Computed values

Task: estimate the r2SCAN+rVV10 result for a free-standing (001) film of 4 cation layers cut from polar orthorhombic (Pca21) HfO2 (polar axis c, with 1 × (OH⁻ added on the positive face and H⁺ added on the negative face) per 26 Å² cell) (remark: the same calculation in HSE06 missed its lab check; sensitive to the arrangement of H; the k-mesh can miss a band edge).
Answer: ionisation potential from the bulk valence band maximum at the positively polarised face 7.01 eV and ionisation energy I from bulk Ev at the surface with negative bound charge 7.03 eV

Q: What does r2SCAN+rVV10 give for the polar Pca2₁ phase of Hf0.5Zr0.5O2 with 3.12 cat.% Gd and F on 1.56% of anion sites (stress-free, one quasi-random Zr16Hf15GdO63F cell) (remark: not checked against measurements)?
A: The Hill-averaged bulk modulus is 217 GPa and the G_VRH is 112 GPa.

Q: What does one-shot HSE06 on r2SCAN+rVV10 orbitals and geometries give for an unsupported monoclinic θ-Al2O3(001) film (C2/m, 3 cation layers) (indexed on a 11.8 × 2.9 × 5.6 Å cell, bare) (remark: not checked against measurements)?
A: The surface energy per unit area (mean of both faces) is 1.9 J m⁻², the energy relative to the bulk α (corundum, R-3c) phase is 726.8 meV per cation and the energy of the crystal that it was cut from relative to the bulk α (corundum, R-3c) phase is 45.1 meV per cation.

Task: estimate the HSE06 on r2SCAN geometries result for an In atom (neighbours O at 2.07, 2.11, 2.12 and 2.27 Å; nearest metal In at 3.04 Å; 2.11 Å from the defect) at an O vacancy (charge +1; the missing O was bonded to 3 In; nearest metals In at 2.0 Å, In at 2.1 Å, In at 2.5 Å, In at 3.4 Å and In at 3.7 Å) in In2O3 with an amorphous structure (remark: not checked against measurements; a learned potential made the glass; this method's Ga and In couplings were 30 to 70% too small in two measured radicals; the isotropic part lacks core polarization; this form is never the stable one in HSE06).
Answer: ¹¹⁵In hyperfine tensor average (Axx + Ayy + Azz)/3 1170 MHz, ¹¹⁵In HFCC (smallest-magnitude principal component) 1105 MHz, A_mid(¹¹⁵In) (hyperfine principal value of intermediate magnitude) 1108 MHz and principal hyperfine parameter Aii of ¹¹⁵In (largest in magnitude) 1297 MHz

Q: What does HSE give for the polar Pca2₁ phase of ZrO2 with 12.5 cat.% Y and 12.5 cat.% Ta (stress-free, one quasi-random Zr24Y4Ta4O64 cell) (remark: not checked against measurements)?
A: The computed Eg (counting any defect levels) is 5.2 eV.

Q: What does HSE06 ΔSCF on r2SCAN+rVV10 geometries give for a Si atom (in C3H7ClSi; bonded to C and Cl, and to O of the surface) of the adsorbed product of the step O-Si(nPr)Cl2* + H → O-Si(nPr)Cl* + HCl (earlier: Si(nPr)Cl3 binds at O-H and loses Cl as HCl) on α-cristobalite SiO2(101) with 4.9 single silanols per nm² (coverage 0.61 per nm²) (remark: not checked against measurements; the product may have lower forms)?
A: The core-level Si 2p3/2 binding-energy shift (relative to Si bonded to C and 3 Cl in gaseous Si(nPr)Cl3) is -1.19 eV.

Q: What does TASK give for N-decorated O vacancy near the interface of amorphous Al2O3 on amorphous InGaZn4O7 (0.7 Å into the amorphous Al2O3 from interface 1) (remark: one site in one model; one charge is only metastable; the glass itself may hold the carrier; the same calculation in HSE06 missed its lab check)?
A: The +1/0 CTL referenced to the VBM of amorphous InGaZn4O7 is -0.65 eV.

Task: estimate the RPBE//rev-vdW-DF2 result for the reaction SiCl3I* → SiCl3* + I* on Si-terminated C49-TiSi2(021) (axes a < c < b) (remark: not checked against measurements).
Answer: reaction energy E_rxn, non-interacting separate adsorbates -0.92 eV

Task: estimate the a collision-limit estimate on ωB97M(2)//PBE0-D3(BJ) result for the gas-phase reaction Ti(NCO)(NMe2)3 → Ti(NMe2)3 + NCO (remark: not checked against measurements).
Answer: upper-bound log10 k(p→∞) at 200 °C, with k in s⁻¹ -35.9, upper-bound log10 k(p→∞) at 300 °C, with k in s⁻¹ -26.3 and upper-bound log10 k(p→∞) at 400 °C, with k in s⁻¹ -19.6

Task: estimate the r²SCAN result for the (111) coherent twin boundary in cubic Pd in Fm-3m, cubic (under 3% tensile strain along the plane's normal, counting the work against that constant stress) (remark: not checked against measurements).
Answer: fault energy per unit area 59.8 mJ/m²

Q: What does ωB97X-D3(BJ) give for gaseous SnH3Et⁻ (doublet, anion of: ethyltrihydridotin) (remark: the ion is at best metastable)?
A: The ∠(H–Sn–H)_max is 165 deg.

Task: estimate the r2SCAN+rVV10 result for SiMe3(NHSiMe3) adsorbed on 4H-SiC(0001), with one OH on each top Si atom (coverage 0.56 per nm², intact) (remark: an idealized termination).
Answer: surface distortion energy 0.01 eV, deformation energy of the adsorbate 0.06 eV, interaction energy of adsorbate and substrate frozen in their adsorbed geometries -0.64 eV and non-local van der Waals contribution to the adsorption energy -0.45 eV

Q: What does RPBE//r2SCAN+rVV10 give for the etch reaction ScF3(s) + 3 Hacac(g) → Sc(acac)3(g) + 3 HF(g) of bulk ScF3 in Pm-3m (remark: only r2SCAN+rVV10 has a lab check's verdict)?
A: The ΔE_rxn per atom removed (overall reaction) is 2.09 eV.

Task: estimate the r2SCAN+rVV10 result for Fe-doped orthorhombic Pbcn HfO2 with 12.5% of cation sites doped and charge-compensating O vacancies on 3.12% of O sites (stress-free, one quasi-random Hf28Fe4O62 cell) (remark: not checked against measurements).
Answer: minimum pseudocubic lattice parameter 4.907 Å, intermediate pseudocubic lattice parameter 5.171 Å and largest pseudocubic lattice parameter 5.615 Å

Task: estimate the r2SCAN+rVV10 result for a proton bound to O at the head-to-tail 90° domain wall on (011) in polar orthorhombic (Pca21) HfO2 (a twin that exchanges b and c, by the operation (a,c,b), charge +1, defect at (0.25, 0.75, 0.75) of the non-polar parent's cell, 3-fold O site, one defect per 74 Å² of wall).
Answer: distance from H to its nearest bonded neighbor at the lowest-energy domain-wall site 1.00 Å, Bader charge of H at its most stable site at the domain wall 0.60 e, minimum bond length at H in the domain where the defect is lowest in energy 0.97 Å and net Bader charge of H in the lower-energy domain 0.57 e

Task: estimate the transition-state theory on rev-vdW-DF2//r2SCAN+rVV10 result for the reaction AlEt3 → AlEt2* + Et* (AlEt3 = triethylaluminium) on bare Cu(111) slab (0.88 nm² cell, gas at 10 Pa) (remark: this method missed its lab check on sticking probabilities; crowded by its periodic images).
Answer: log10 k_fwd (k_fwd in s⁻¹, adsorbed reactant) at 250 °C 11.0

Q: What does GGA-PBEsol give for the (103)[010] symmetric tilt grain boundary in C11b WSi2 (remark: not checked against measurements)?
A: The grain boundary energy per unit area is 0.827 J m⁻².

Q: What does r2SCAN+rVV10 give for the 180° ferroelectric domain wall parallel to (010) in the polar orthorhombic (Pca2_1) phase of Hf0.5Zr0.5O2 (with the tetragonal pattern reversed and the polar layers in register, which is locally Pbca, cations ordered in planes that alternate along c, at -1% biaxial strain across the polar axis) (remark: not checked against measurements)?
A: The computed Eg (of a single domain, on the supercell's k-mesh) is 4.5 eV, the computed Eg (with the walls, on the supercell's k-mesh) is 4.5 eV, the VBM shift relative to a single domain is -0.01 eV and the conduction band edge relative to a single domain's is -0.05 eV.

Q: What does B3LYP-D4/C-PCM with no outer waters give for [Cd(OH)4]2− in water (tetrahedral, singlet) (remark: a structure keeps a stray imaginary mode)?
A: The highest normal-mode frequency (harmonic) is 3804 cm-1.

Q: What does rev-vdW-DF2//r2SCAN+rVV10 give for the reaction SiHCl2* → SiHCl* + Cl* (decomposition of an adsorbed fragment; the group's Cl moves to a surface Ge atom that is three or more bonds from its site, and its Si atom bonds to a surface Ge atom that is two bonds from its site) at the two atoms of one dimer (Ge-SiHCl2 and Ge-H) on otherwise clean Si(001)-(2×1) with a Ge top layer (2.36 nm² cell) (remark: not checked against measurements)?
A: The reaction energy into the product at the optimal site identified is -0.01 eV.

Task: estimate the r2SCAN-D4//ωB97X-D3(BJ) result for the gas-phase dissociative electron attachment e⁻ + BH2(NMe2) → BH2 + NMe2⁻ (remark: not checked against measurements).
Answer: minimum energy thermochemically required for the reaction at 0 K 4.92 eV

Task: estimate the r²SCAN result for an In atom (bonded to 6 O; 2.70 Å from the defect) at interstitial H (charge -1; as a hydroxyl; nearest metals Ga at 2.4 Å, Zn at 2.7 Å, In at 2.7 Å, Ga at 2.9 Å and Ga at 3.0 Å) in InGaZnO4 with an amorphous structure (remark: not checked against measurements; a learned potential made the glass; metals trap two of the electrons, and in HSE06 such forms are almost never as stable as charge +1; includes a lasting rearrangement of the glass; without the cell's charged background, about 0.2 eV higher per unit of positive charge; with the core hole its sign may differ).
Answer: In 1s binding energy shift in the initial-state approximation, relative to the In mean in the pristine film -0.12 eV and initial-state In 1s core-level shift (CLS) from the same atom's binding energy in the pristine structure 0.00 eV

Task: estimate the ωB97M-V/SMD//B3LYP-D4 result for the cleavage of the B–O bond in the borosilicate glass model cluster BF2-OSi(OH)3 by aqueous H3PO4 (3 further explicit waters, etchant at 1 mol/L, associative path) (remark: this method missed its lab check).
Answer: reactant complex (RC) electronic energy relative to infinitely separated reactants -59.9 kJ/mol, Eel(INT1, adduct) − Eel(separated reactants) -113.0 kJ/mol, electronic energy of the transition state involving 2 hydrogen transfers (TS2) referenced to the infinitely separated reactants -85.0 kJ/mol, electronic energy of the adduct intermediate IM2 with respect to the separated reactants -88.4 kJ/mol and ΔE_elec of the product complex vs. separated reactants -100.4 kJ/mol

Q: What does GGA-PBEsol give for tetragonal (P42/nmc) Hf0.5Zr0.5O2 with Be on 6.25% of the cation sites and compensating vacancies on 3.12% of the O sites (stress-free, one quasi-random Hf15Zr15Be2O62 cell) (remark: the same calculation in r2SCAN+rVV10 missed its lab check; functionals disagree widely)?
A: The average clamped static dielectric constant is 39.3, the lowest principal static dielectric constant at constant strain is 20.9, the ε2^S (static, ε1^S ≤ ε2^S ≤ ε3^S, principal values) is 46.7 and the largest principal low-frequency dielectric constant, clamped (fixed strain) is 50.4.

Q: What does PBEsol on rescaled r2SCAN geometries give for an added carbon atom in amorphous TiSi (mean over cells, without zero-point energy) (remark: not checked against measurements; for H in metallic glasses such barriers are mostly above the measured ones; a learned potential made the glass)?
A: The activation energy of permeation (per atom, from diamond) is 1.47 eV and the energy barrier to diffusion E_diff is 2.18 eV.

Task: estimate the B3LYP-D4/C-PCM with no outer waters result for aqueous [In(NH3)2(OH)(H2O)3]²⁺ (distorted octahedral, singlet).
Answer: shortest bond length from In to ammonia 2.239 Å, longest bond length from In to ammonia 2.247 Å, In–OOH distance 2.069 Å, shortest In–OH2 bond length 2.295 Å and maximum In–O(water) bond length 2.302 Å

Q: What does optB88-vdW//rev-vdW-DF2 give for the reaction Al(C2H5)2(acac)* → Al(C2H5)(acac)* + C2H5* on Al/Sc-terminated Al3Sc(111) (acac: acetylacetonate) (remark: the same calculation in rev-vdW-DF2 missed its lab check)?
A: The energy barrier for the surface reaction from the adsorbed initial state is 1.10 eV and the transition-state energy relative to the gas-phase reactant is -0.45 eV.

Task: estimate the LAK ΔSCF on r2SCAN geometries result for an In atom (neighbours O at 2.05, 2.11, 2.13, 2.14 and 2.28 Å; nearest metal Zn at 3.13 Å) in amorphous In-Ga-Zn-O (In:Ga:Zn = 5:1:3) (defect-free, quenched sample 3) (remark: not checked against measurements; a learned potential made the glass).
Answer: In 3d core-level shift (CLS) from the mean In binding energy in the pristine film -0.15 eV

Task: estimate the r2SCAN + Landauer transport result for Cu at the Σ11 (113)[1-10] STGB in fcc Rh (substituting for Rh, 1.19 solute atoms per nm²) (remark: this method missed its lab check on pure metals' clean boundaries; may not be converged).
Answer: ΔRA relative to the clean boundary 0.037 fΩ m², RA 0.231 fΩ m², mean electron reflectance 35.3 % and area-normalized Landauer conductance 1.528 ×10¹⁵ S/m²

Task: estimate the rev-vdW-DF2 result for the reaction SiI3N(C(CH3)(NCH3))(CH3)* → Me-amd* + SiI3* on Si-terminated IrSi(011) (axes b < a < c) (Me-amd: N,N'-dimethylacetamidinate) (remark: this method missed its lab check; a lower, chelated state may have been missed; the path may rise further; a lower path, on which other bonds change too, may exist; only an estimate, as no saddle converged; further bonds break past the saddle).
Answer: energy barrier for the surface reaction from the adsorbed initial state 0.55 eV

Q: What does rev-vdW-DF2 give for the midpoint geometry between the AbA-BcB and AbA-CaC stacking orders of R-type bilayer WS2 (under a vertical pressure of 8 GPa, sites lettered from the bottom, anions in capitals) (remark: not checked against measurements; sensitive to the choice of valence shells)?
A: The energy (enthalpy) difference with respect to the AbA BcB configuration is 59.29 meV per unit cell and the distance from the top atomic plane of the lower layer to the bottom atomic plane of the upper layer is 2.654 Å.

Task: estimate the LC-ωPBE-D3(BJ)/SMD//B3LYP-D4 with no outer waters result for [Fe(H3SiO4)(H2O)5]²⁺ + H3SiO4⁻ = [Fe(H3SiO4)2(H2O)4]⁺ + H2O (aqueous) (ligand, in any protonation state: silicate) (remark: the same calculation in ωB97M-V/SMD missed its lab check; the method's mean absolute error on like measurements is 8.8 log units).
Answer: log10 of the association constant at 25 °C 17.7